First-principles data

When (cyclopentadienyl)tris(dimethylamido)hafnium adsorbed on a full inhibitor layer of trimethoxy(phenyl)silane (bound by SiPh(OMe)3 + H* → SiC8H11O2* + CH4O; 2.5 per nm²), less one molecule per cell, on amorphous HfO2 with 6.7 OH/nm² (1.19 nm² cell) is calculated with ωB97M-V//r2SCAN+rVV10 (remark: not checked against measurements; one patch of a glass that a learned potential made; the reference layer relaxed to a lower form), the ΔE_ads for the molecularly adsorbed state (negative = stable) is -1.26 eV.
We ran rev-vdW-DF2//r2SCAN+rVV10 on MoO2Cl2 adsorbed on a full inhibitor layer of (dimethylamino)dimethyl(octyl)silane (bound by SiMe2(nOct)(NMe2) + H* → SiC10H23* + C2H7N; 2.7 per nm²) on amorphous Al2O3 with 7.2 OH/nm² (1.11 nm² cell) (remark: not checked against measurements; one patch of a glass that a learned potential made; the slab has a lower form) and found that its ΔE_ads for the molecularly adsorbed state (negative = stable) is -0.58 eV.
When tetrakis(dimethylamido)hafnium adsorbed on Si0.5Ge0.5(100) whose mixed Si-Ge dimers bear OH on Si and H on Ge, on alternating sides of the row (1.22 nm² cell) is calculated with optB88-vdW//r2SCAN+rVV10 (remark: not checked against measurements; one random arrangement of the alloy), the ΔE_ads for the molecularly adsorbed state (negative = stable) is -1.18 eV.
When Si(NCO)4 adsorbed on a full inhibitor layer of (dimethylamino)trimethylsilane (bound by SiMe3(NMe2) + H* → SiC3H9* + C2H7N; 2.8 per nm²), less one molecule per cell, on amorphous SiO2 with 4.1 OH per nm² (1.45 nm² cell) is calculated with HSE06-D3(BJ)//r2SCAN+rVV10 (remark: not checked against measurements; one patch of a glass that a learned potential made; the slab has a lower form), the ΔE_ads for the molecularly adsorbed state (negative = stable) is -0.92 eV.
We ran rev-vdW-DF2//r2SCAN+rVV10 on bis(ethylcyclopentadienyl)ruthenium adsorbed on a full inhibitor layer of (dimethylamino)trimethylsilane (bound by SiMe3(NMe2) + H* → SiC3H9* + C2H7N; 2.3 per nm²) on hydroxylated rutile-type SnO2(110) with 4.7 μ1-OH and 4.7 μ2-OH per nm² (1.29 nm² cell) (remark: not checked against measurements; sensitive to the slab's thickness) and found that its ΔE_ads for the molecularly adsorbed state (negative = stable) is -0.47 eV.
When bis(cyclopentadienyl)dimethylhafnium adsorbed on a full inhibitor layer of bis(dimethylamino)dimethylsilane (bound by SiMe2(NMe2)2 → SiC6H17N2* + ½ H2; 1.9 per nm²), less one molecule per cell, on bare Ru(0001) (1.57 nm² cell) is calculated with r2SCAN+rVV10 (remark: not checked against measurements), the ΔE_ads for the molecularly adsorbed state (negative = stable) is -1.52 eV.
When (1,3-cyclohexadiene)(p-cymene)ruthenium adsorbed on clean (110) surface of molybdenum (1.12 nm² cell) is calculated with rev-vdW-DF2//r2SCAN+rVV10 (remark: this method missed its lab check on desorption; crowded by its periodic images; the adsorbed molecule has a nearly broken bond), the ΔE_ads for the molecularly adsorbed state (negative = stable) is -4.88 eV.
When (cyclopentadienyl)tris(dimethylamido)hafnium adsorbed on a full inhibitor layer of octylphosphonic acid (bound by OctPO3H2 + NH2* → PC8H18O3* + NH3; 4.3 per nm²), less one molecule per cell, on a-Si3N4 with 4.3 NH2/nm² and 4.3 NH/nm² (1.16 nm² cell) is calculated with r2SCAN+rVV10 (remark: not checked against measurements; one patch of a glass that a learned potential made; the reference layer relaxed to a lower form; the slab has a lower form), the ΔE_ads for the molecularly adsorbed state (negative = stable) is -0.73 eV.
We ran rev-vdW-DF2//r2SCAN+rVV10 on tricarbonyl(cycloheptatriene)molybdenum adsorbed on a full inhibitor layer of 3-hexyne (bound by hexyne → C6H9* + ½ H2; 2.8 per nm²) on bare TiN(100) slab (1.78 nm² cell) (remark: not checked against measurements) and found that its ΔE_ads for the molecularly adsorbed state (negative = stable) is -0.46 eV.
We ran optB88-vdW//r2SCAN+rVV10 on tetrakis(dimethylamido)hafnium adsorbed on a full inhibitor layer of bis(dimethylamino)dimethylsilane (bound by SiMe2(NMe2)2 + H* → SiC4H12N* + C2H7N; 2.8 per nm²) on wurtzite CoO(0001) with 5.7 bridging OH per nm² (a model of native cobalt oxide) (1.40 nm² cell) (remark: not checked against measurements; this method nearly closes the oxide's gap) and found that its ΔE_ads for the molecularly adsorbed state (negative = stable) is -0.86 eV.
When triisobutylaluminium adsorbed on a full inhibitor layer of butanethiol (bound by BuSH → C4H9S* + ½ H2; 6.1 per nm²) on clean (110) surface of tungsten (1.48 nm² cell) is calculated with r2SCAN+rVV10 (remark: not checked against measurements), the ΔE_ads for the molecularly adsorbed state (negative = stable) is -0.54 eV.
When bis(cyclopentadienyl)dimethylhafnium adsorbed on a full inhibitor layer of acetic acid (bound by AcOH → C2H3O2* + ½ H2; 6.7 per nm²) on clean (111) surface of copper (1.48 nm² cell) is calculated with r2SCAN+rVV10 (remark: not checked against measurements), the ΔE_ads for the molecularly adsorbed state (negative = stable) is -0.46 eV.
We ran ωB97M-V//r2SCAN+rVV10 on Si3H8 adsorbed on H-passivated Si(110) with a single H bonded to every outermost Si atom (1.25 nm² cell) (remark: not checked against measurements) and found that its ΔE_ads for the molecularly adsorbed state (negative = stable) is -0.44 eV.
We ran r2SCAN+rVV10 on MoO2Cl2 adsorbed on a full inhibitor layer of pyridine (bound by pyridine → C5H4N* + H*; 2.0 per nm²) on Mo native oxide, modeled as a-MoO3 with 4.1 OH/nm² (1.46 nm² cell) (remark: not checked against measurements; a structure isn't fully relaxed; its electronic state is in doubt; one patch of a glass that a learned potential made) and found that its ΔE_ads for the molecularly adsorbed state (negative = stable) is -1.73 eV.
We ran rev-vdW-DF2//r2SCAN+rVV10 on H2 adsorbed on hydroxylated monoclinic ZrO2(-111), with 4.5 bridging OH per nm², carrying the product of O-H* + RuCpEt(CO)2 → O-RuEt(CO)2* + CpH (1.33 nm² cell) (remark: not checked against measurements; the reference surface relaxed to a lower form) and found that its ΔE_ads for the molecularly adsorbed state (negative = stable) is -0.08 eV.
When tetrakis(ethylmethylamido)hafnium adsorbed on model Ru native oxide: disordered RuO2 overlayer on Ru(0001), 3.8 OH per nm² (1.57 nm² cell) is calculated with RPBE//r2SCAN+rVV10 (remark: not checked against measurements; a lower, reacted state exists; includes a change of the surface's moments; includes a rearrangement of the surface; its electronic state is in doubt; one patch of a glass that a learned potential made), the ΔE_ads for the molecularly adsorbed state (negative = stable) is 0.82 eV.